{"formula": "gaseous WCl4(NH2)⁻", "case": "triplet, anion of: amidotetrachlorotungsten", "xc": "ωB97M-V//ωB97X-D3(BJ)", "remark": "the singlet is spin-contaminated, so the true gap is probably about twice this", "electronic energy difference (singlet minus triplet) [eV]": 0.34}
{"formula": "H interstitial near the interfaces of HfO2 on SiO2 on Si(110)", "case": "2.7 Å into the amorphous SiO2 from interface 4, the lower (110) face of Si against SiO2, bonded to 1 O at charge +1, bonded to 1 H at charge -1", "xc": "HSE", "remark": "one site in one model; its depth differs with its charge", "net spin magnetic moment in charge state +1 [μ_B]": 0.00, "shortest bond distance from the H atom, to a neighbouring O, charge state +1 [angstrom]": 0.971, "IAO atomic charge of H for the defect in charge state +1 [e]": 0.43}
{"formula": "Ga2O3 in the amorphous state", "case": "O atom (bonded to 3 Ga at 1.85 to 1.99 Å) (the higher in coupling of 2 such), pristine structure from quench run 3", "xc": "HSE06 on r2SCAN geometries", "remark": "such values missed their lab check; a learned potential made the glass", "oxygen-17 quadrupolar coupling C_Q [MHz]": 4.89}
{"formula": "Al adatom overlayer on Mo(111)", "case": "1.2 nm² surface supercell", "xc": "rev-vdW-DF2", "WF at 8.3 per nm² [eV]": 4.53, "average net Bader charge on each adsorbate at 8.3 nm^-2 [e]": 0.39, "WF at 11.6 per nm² [eV]": 4.54, "average net Bader charge on each adsorbate at 11.6 nm^-2 [e]": 0.36, "WF at 14.1 per nm² [eV]": 4.64, "average net Bader charge on each adsorbate at 14.1 nm^-2 [e]": 0.34}
{"formula": "gas-phase reaction Ti(NMe2)3(OMe) → Ti(NMe2)3 + OMe", "xc": "a collision-limit estimate on ωB97M(2)//PBE0-D3(BJ)", "remark": "not checked against measurements", "log10 of the upper-bound first-order rate constant (s⁻¹) in the high-pressure limit at 200 °C": -31.2, "log10 of the upper-bound first-order rate constant (s⁻¹) in the high-pressure limit at 300 °C": -22.6, "log10 of the upper-bound first-order rate constant (s⁻¹) in the high-pressure limit at 400 °C": -16.5}
{"formula": "gas-phase reaction CoCp(CO)2 + SiH(NH2)3 → CoH(CO)2 + Si(NH2)3(cyclo[CHCHCHCHCH])", "case": "second reactant: a molecular model of a hydride on nitride; surface modeled: silicon nitride", "xc": "transition-state theory with Eckart tunneling on PW6B95-D3(BJ)//ωB97X-D3(BJ)", "remark": "not checked against measurements; another of the model's groups binds in the highest saddle, which may lie too low; needs a change of spin, so may be far slower", "triplet-channel log₁₀[k_∞(100 °C)/(cm³ molecule⁻¹ s⁻¹)]": -33.9, "triplet-channel log₁₀[k_∞(200 °C)/(cm³ molecule⁻¹ s⁻¹)]": -28.7, "triplet-channel log₁₀[k_∞(300 °C)/(cm³ molecule⁻¹ s⁻¹)]": -26.2, "triplet-channel log₁₀[k_∞(400 °C)/(cm³ molecule⁻¹ s⁻¹)]": -24.5}
{"formula": "OH-terminated amorphous HfO2 (6.7 OH nm⁻²)", "case": "surface Hf atom (bonded to 6 O, and to Cl of the adsorbate; 3.3 Å below the adsorbate-free surface's top heavy atom) beside intact adsorbed SiMe3Cl, surface coverage 0.84 nm⁻²", "xc": "PBEsol ΔSCF on r2SCAN+rVV10 geometries", "remark": "its lab check passed, but had no case like this; one small patch, and a learned potential made the glass; its calibration, in a metal, may not carry over; less sure for a transition metal in a compound", "Hf 4f7/2 core-electron binding energy (CEBE) from the adsorbate-free substrate's vacuum level on a scale anchored to one measured line [eV]": 20.43}
{"formula": "amorphous InGaZnO_x (In/Ga/Zn molar ratio 2/1/2)", "case": "In atom (neighbours O at 2.09, 2.11, 2.13, 2.16 and 2.19 Å; nearest metal Zn at 3.03 Å; 4.77 Å from the defect) at an O vacancy (charge +1; the missing O was bonded to 2 Ga and 1 Zn; nearest metals Ga at 1.7 Å, Zn at 2.0 Å, Ga at 2.3 Å, Zn at 3.0 Å and In at 3.1 Å)", "xc": "HSE06 on r2SCAN geometries", "remark": "a learned potential made the glass; it may ionize in a larger cell; this form is never the stable one in HSE06", "l = 0 component of the spin population in the atom's PAW augmentation sphere [electrons]": 0.007, "α minus β p-electron population in the atom's PAW sphere [electrons]": 0.003, "atomic d spin population ρ_d within the PAW radius [electrons]": 0.001}
{"formula": "F⁻ + AlH2 dissociation channel of isolated AlH2F⁻", "xc": "ωB97M-V//ωB97X-D3(BJ)", "remark": "not checked against measurements", "ΔE_diss(0 K) [eV]": 3.72}
{"formula": "a-InGaO (In:Ga = 3:1)", "case": "O atom (bonded to 4 In; 3.55 Å from the defect) at interstitial H (charge +1; as a hydroxyl; nearest metals In at 2.6 Å, In at 2.7 Å, In at 2.8 Å, Ga at 2.9 Å and In at 3.5 Å)", "xc": "LAK on r2SCAN geometries", "remark": "such values missed their lab check; a learned potential made the glass", "oxygen-17 quadrupolar coupling C_Q [MHz]": 1.90}
{"formula": "an extra Zr atom in amorphous Ta36Si14N50", "case": "relaxed from the largest voids, mean over sites", "xc": "r²SCAN", "remark": "a learned potential made the glass", "Bader charge of Zr at its equilibrium site [e]": 2.02, "Zr Bader volume at the local minimum [Å3]": 12.4, "magnetic moment of Zr at rest (not at a saddle point) [μ_B]": 0.0, "shortest Zr–X distance (X = any atom), relaxed geometry [angstrom]": 2.11}
{"formula": "gas-phase reaction La(OiPr)3 + H2O → La(OH)(OiPr)2 + iPrOH", "xc": "transition-state theory on CCSD(T)//PBE0-D3(BJ)", "remark": "not checked against measurements; the saddle lies below the separated products; the reactants first form a complex; the barrier from the reactants' complex may be much higher; at the collision or kT/h limit", "log10 of the pseudo-first-order rate constant in s⁻¹ at 100 Pa of co-reactant and 400 °C": 6.9}
{"formula": "LaMgSi2", "sg": "I41/amd", "case": "r2SCAN structure", "xc": "LAK + Boltzmann transport with a constant mean free path", "remark": "the same calculation in r2SCAN missed its lab check; so anisotropic that a polycrystal's value can lie far from the mean", "low-field ordinary Hall constant at 295 K for a field applied along the a direction (positive if hole-like) [×10⁻¹⁰ m³/C]": -2.67, "295 K low-field ordinary Hall coefficient (B along c, electrons negative, holes positive) [×10⁻¹⁰ m³/C]": -3.00, "direction-averaged ordinary low-field Hall coefficient R_H at 295 K (negative for electrons) [×10⁻¹⁰ m³/C]": -2.78}
{"formula": "α-quartz silicon(IV) oxide", "sg": "P3221, no. 154", "case": "mercury at the silicon position (Hg_Si), most stable geometry for each charge state", "xc": "HSEsol", "remark": "not checked against measurements", "trace of the relaxation volume tensor for q = -1, E_F at the VBM [Å3]": 23.1, "V_rel (q = -1, E_F = CBM) [Å3]": 6.4}
{"formula": "clean W(110) surface", "case": "etch step SF6(g) → 3 F (each on 1 W) + SF3 (near the surface, with no covalent bond to it), where the SF3 is held as a cation (SF6 breaking its S-F bond), surface unit cell of 1.13 nm²", "xc": "r2SCAN+rVV10", "remark": "not checked against measurements", "adsorption energy before reaction (negative if bound) [eV]": -0.28, "energy change from the separated reactants to the product [eV]": -4.28}
{"formula": "an adlayer of atomic Br on Al-terminated γ-TiAl(110)", "case": "1.37 nm² cell", "xc": "rev-vdW-DF2", "remark": "the surface itself rearranges; at best metastable in rev-vdW-DF2; may be far too high, as forms that rebuild the surface were set aside", "WF at 9.5 per nm² [eV]": 5.35, "average net Bader charge on each adsorbate at 9.5 nm^-2 [e]": -0.75}
{"formula": "amorphous InGaZnO4 generated with a cooling rate of 3 K/ps", "case": "O atom (bonded to 1 In, 1 Ga and 2 Zn; 3.83 Å from the defect) at an O vacancy holding one H (charge -1; as H on metal; the missing O was bonded to 2 In, 1 Ga and 1 Zn; nearest metals In at 1.3 Å, In at 2.1 Å, Ga at 2.3 Å, Zn at 2.7 Å and Ga at 3.4 Å)", "xc": "LAK on r2SCAN geometries", "remark": "such values missed their lab check; a learned potential made the glass; metals trap two of the electrons, and in HSE06 such forms are almost never as stable as charge +1", "oxygen-17 quadrupolar coupling C_Q [MHz]": -2.42}
{"formula": "calcium difluoride", "sg": "Fm-3m, no. 225", "case": "oxygen at the fluorine position (O_F)", "xc": "DD-RSH-CAM", "remark": "a further charge may be stable; this method missed its lab check", "lower end of the stable charge-state range [e]": -1}
{"formula": "a-InZnO (In:Zn = 1:1)", "case": "O atom (bonded to 4 Zn; 3.82 Å from the defect) at interstitial H (charge +1; as a hydroxyl; nearest metals Zn at 2.2 Å, Zn at 2.3 Å, In at 2.4 Å, Zn at 2.8 Å and In at 2.9 Å)", "xc": "HSE06 on r2SCAN geometries", "remark": "such values missed their lab check; a learned potential made the glass", "oxygen-17 quadrupolar coupling C_Q [MHz]": 2.79}
{"formula": "RuCpEt(CO)2 adsorbed on hydroxylated monoclinic ZrO2(-111), with 4.5 bridging OH per nm²", "case": "coverage 0.75 per nm², intact", "xc": "r2SCAN+rVV10", "remark": "not checked against measurements", "adsorption energy E_ads (negative = exothermic) [eV]": -1.01}
{"formula": "Ru(0001), with a full layer of H in fcc hollows", "case": "C atom (in C11H24N3Zr, which has no bond to the surface; bonded to H, 2 C and Zr; one of 5 alike) of reacted ZrCp(NMe2)3 (turned into C11H24N3Zr (with H from the slab, with no bond to the surface)), coverage 0.99 per nm²", "xc": "RPBE ΔSCF on r2SCAN+rVV10 geometries", "remark": "its lab check passed, but had no case like this; other products may be lower; the hole is probably overscreened in this small cell; a charge-transfer final state, so the main line may lie higher", "C 1s core-level binding energy relative to E_F (calibrated against one experimental peak) [eV]": 285.59}
{"formula": "gas-phase ion-pair formation e⁻ + SiH3(StBu) → SiH2(StBu)⁺ + H⁻ + e⁻", "xc": "r2SCAN-D4//ωB97X-D3(BJ)", "remark": "not checked against measurements", "0 K thermochemical threshold energy [eV]": 9.67}
{"formula": "Si(110) slab with H atoms on the remaining surface sites", "case": "band of the Si-H stretch of SiH bonded to Si (one mode per cell) at the reacting site after the step SiH2Cl* → SiH* + HCl(g) (at two bonded surface atoms (Si-SiH2Cl and Si-H)), 1.3 nm² supercell", "xc": "GGA-PBEsol", "remark": "not checked against measurements; the product may have lower forms; rough, from few k-points", "in-plane infrared intensity I_x + I_y per cell [km/mol]": 240}
{"formula": "amorphous In-Ga-Zn oxide (In:Ga:Zn = 4:1:1)", "case": "In atom (bonded to 6 O; 3.93 Å from the defect) at an O vacancy (charge +2; the missing O was bonded to 2 In and 1 Ga; nearest metals In at 2.1 Å, In at 2.2 Å, Ga at 2.2 Å, In at 3.2 Å and In at 3.9 Å)", "xc": "r²SCAN", "remark": "such values missed their lab check, which had only other elements; a learned potential made the glass", "indium-115 quadrupolar coupling C_Q [MHz]": -286, "electric-field-gradient (EFG) asymmetry η": 0.84}